First-principles data

Task: estimate the B3LYP-D4/C-PCM result for the third transition state in the aqueous cleavage of the Si-Si bond of SiH2(OH)-SiH3 (a cluster model of silicon) by water (helped by NH3) (3 further explicit waters, etchant at 1 mol/L, associative path; at this point: H transfer).
Answer: length of the Si–Si bond to the leaving group 4.033 Å and imag. freq. (abs. value) 1046 cm^-1

Task: estimate the B3LYP-D4/C-PCM result for the first intermediate in the aqueous cleavage of the Si-Si bond of Si(OH)3-Si(OH)3 (a cluster model of silicon) by HF2⁻ (3 further explicit waters, etchant at 1 mol/L, associative path; at this point: adduct).
Answer: length of the Si–Si bond to the leaving group 2.350 Å, internuclear separation R(Si–F) of the new bond 1.881 Å and new bond–leaving group bond angle 87 °

Task: estimate the B3LYP-D4/C-PCM result for the first transition state in the aqueous cleavage of the Si-Si bond of SiH3-SiH3 (a cluster model of silicon) by OH⁻ (6 further explicit waters, etchant at 1 mol/L, associative path; at this point: Si-O forms and H transfer).
Answer: length of the Si–Si bond to the leaving group 2.342 Å, imag. freq. (abs. value) 106 cm^-1, Si···O distance for the bond being formed 2.273 Å and angle between the forming bond and the leaving-group bond 82 °

Q: What does B3LYP-D4/C-PCM give for the intermediate in the aqueous oxidation of the Si-Si bond of Si(OH)F-Si on an edge of a ten-atom cage cut from silicon and capped with H, as on a (100) face (a cluster model of silicon) by H2O2 with HCl (3 further explicit waters, etchant at 1 mol/L, its parts already together, multistep oxidation; at this point: adduct)?
A: The length of the Si–Si bond to the leaving group is 2.365 Å.